First-principles data

formula	system	method	remark	result
reaction Ti(N(CH3)2)2Cl2* → Ti(N(CH3)2)2Cl* + Cl* on Si-terminated C54-TiSi2(111) precovered with 7.3 CH3 per nm²	surface cell area 1.36 nm²	rev-vdW-DF2	the layer has a lower arrangement that the search missed; the surface itself rearranges; counts from the reactant's rearranged layer; the top may be too high, as its layer is in a higher form than the reactant's; may include a further rebuilding of the surface	dTS(Ti-Cl), breaking bond 3.49 Å; imaginary frequency of the transition state (magnitude, rigid slab) 28 1/cm; Bader charge on the adsorbate in the transition state (net) -0.19 e; zero-point energy contribution to the forward activation barrier 0.01 eV
reaction Ti(N(CH3)2)2Cl2* → Ti(N(CH3)2)2Cl* + Cl* on Al-terminated γ-TiAl(110) precovered with 7.3 Cl per nm²	surface cell area 1.37 nm²	rev-vdW-DF2	the layer has a lower arrangement that the search missed; the saddle has no imaginary mode on a rigid slab; the surface itself rearranges; counts from the reactant's rearranged layer; the top may be too high, as its layer is in a higher form than the reactant's; the search may have missed a lower arrangement of the layer; may include a further rebuilding of the surface; the layer is metastable	dTS(Ti-Cl), breaking bond 3.55 Å; Bader charge on the adsorbate in the transition state (net) -1.64 e; zero-point energy contribution to the forward activation barrier 0.09 eV
Ti(CH3)Cl3(a) → Ti(CH3)Cl2(a) + Cl(a) on Al-terminated Al3Ti(110) predosed to a coverage of 17.1 H atoms/nm²	surface cell area 1.4 nm²	rev-vdW-DF2	the search may have missed a lower arrangement of the layer	dTS(Ti-Cl), breaking bond 3.44 Å; imaginary frequency of the transition state (magnitude, rigid slab) 14 1/cm; Bader charge on the adsorbate in the transition state (net) -0.57 e; zero-point energy contribution to the forward activation barrier -0.01 eV